{"compound": "NaPuSiS₄", "space_group": "P1̄", "method": "r2SCAN", "hole mass along the b-axis [m₀]": 12, "hole eff. mass (6° from a) [m₀]": 46}
{"compound": "NH₄Fe(HPO₃)₂", "space_group": "P6₃mc", "method": "r2SCAN+U+rVV10", "ab-plane hole mass [m₀]": 1.4}
{"compound": "KPdF₅", "space_group": "C2/c", "method": "r2SCAN", "hole effective mass at 7 degrees from the direction perpendicular to the bc plane [m₀]": 17, "hole effective mass at 7° from the c axis [m₀]": 26, "hole mass along the b-axis [m₀]": 30}
{"compound": "Rb₄CuAuP₂", "space_group": "C2/m", "method": "r2SCAN+rVV10", "hole eff. mass (9° from a) [m₀]": 2.3, "hole mass along the b-axis [m₀]": 2.4, "hole eff. mass (9° from ab-plane normal) [m₀]": 2.9}
{"compound": "ordered Ba₁.₅Ca₀.₅PCl", "space_group": "Cm", "method": "r2SCAN+rVV10", "hole mass along the b-axis [m₀]": 4.2, "effective hole mass along the crystallographic c axis [m₀]": 5.0, "hole effective mass perpendicular to the bc plane [m₀]": 24}
{"compound": "KMnGa2(PO4)3·2H2O", "space_group": "C2/c", "method": "r2SCAN+U", "hole eff. mass (7° from a) [m₀]": 24, "hole mass along the b-axis [m₀]": 49}
{"compound": "NH₄PO₂N₂H₄", "space_group": "P2₁/c", "method": "r2SCAN+rVV10", "hole eff. mass (19° from a) [m₀]": 4.4, "hole eff. mass (19° from ab-plane normal) [m₀]": 6.0, "hole mass along the b-axis [m₀]": 20}
{"compound": "Tl₆PoO₆", "space_group": "R3̄", "method": "r2SCAN", "ab-plane hole mass [m₀]": 2.9, "effective hole mass along the crystallographic c axis [m₀]": 1.3}
{"compound": "Rb3Ca(AsO4)2", "space_group": "C2/m", "method": "r2SCAN", "hole eff. mass (2° from a) [m₀]": 3.1, "hole mass along the b-axis [m₀]": 3.8, "hole eff. mass (2° from ab-plane normal) [m₀]": 14}
{"compound": "KSc₃Cr₂O₈(OH)₆", "space_group": "R3̄m", "method": "r2SCAN", "ab-plane hole mass [m₀]": 1.9, "effective hole mass along the crystallographic c axis [m₀]": 11}
{"compound": "Co(NH₃)₂Cl₂", "space_group": "C2/m", "method": "r2SCAN+U+rVV10", "hole mass along the b-axis [m₀]": 3.4, "effective hole mass along the crystallographic c axis [m₀]": 4.6, "hole effective mass perpendicular to the bc plane [m₀]": 33}
{"compound": "MgAlCrO4", "space_group": "Imma", "method": "r2SCAN+U", "hole mass along the b-axis [m₀]": 1.8, "hole effective mass along the a axis [m₀]": 3.2}
{"compound": "CsCrVI₆", "space_group": "P312", "method": "r2SCAN+U+rVV10", "ab-plane hole mass [m₀]": 20, "effective hole mass along the crystallographic c axis [m₀]": 20}
{"compound": "BaLaO2I", "space_group": "P21/m", "method": "r2SCAN+rVV10", "hole mass along the b-axis [m₀]": 1.4, "hole eff. mass (7° from ab-plane normal) [m₀]": 4.4, "hole eff. mass (7° from a) [m₀]": 26}
{"compound": "Li₂TiSe₃", "space_group": "C2/m", "method": "r2SCAN", "hole eff. mass (2° from a) [m₀]": 0.31, "hole mass along the b-axis [m₀]": 0.37, "hole eff. mass (2° from ab-plane normal) [m₀]": 3.4}
{"compound": "ZnPtIrO₆", "space_group": "P3̄1c", "method": "r2SCAN", "ab-plane hole mass [m₀]": 4.7, "effective hole mass along the crystallographic c axis [m₀]": 3.8}